Computed values

compound  space group  functional  orientationally averaged effective hole mass (harmonic average) [m_e]
Ca₃S₂Se  P-3m1  r²SCAN+D4  0.536